PBEsol gives a neutral S vacancy defect in a sheet of ZrS2 (36-atom host supercell) (remark: doubtful) a net spin moment of the cell of 0.472 μB and a largest spin moment on one atom of 0.030 μB.
LDA predicts that a sheet of ZrPtS2Se2 (remark: doubtful) has an electron affinity of 5.19 eV.
LDA gives a 2D form of ordered FeS0.5Se0.5 (P21/m, #11) (1-layer slab) (remark: doubtful) a work function of 4.86 eV.
PBE predicts that a neutral Li interstitial in willemite-II Si3N4 (I-43d) (28-atom cell) (remark: doubtful) has a net spin moment of the cell of 0.035 μB and a largest spin moment on one atom of 0.002 μB.
PBE gives ZnSnO3 (C2/m) an elastic Debye temperature of 338.2 K.
PBEsol gives a sheet of ZrTiSn2S8 (remark: doubtful: the gap is so narrow that the bands may be crossed or inverted) a calculated band gap of 0.10 eV.
PBE predicts that a (100) slab of Co2NiSi6 (Immm, #71) (thickness t = 5.7 Å) has a work function of 4.87 eV.
PET-MAD-S 1.6 (machine-learned potential) gives Hf2TaNbC4 (P4/mmm, #123) a shear modulus (Hill average) of 167.3 GPa, a Young's modulus (Hill average) of 408.7 GPa, an elastic constant C11 of 464.0 GPa, an elastic constant C12 of 189.4 GPa, an elastic constant C13 of 80.89 GPa and an elastic constant C33 of 567.1 GPa.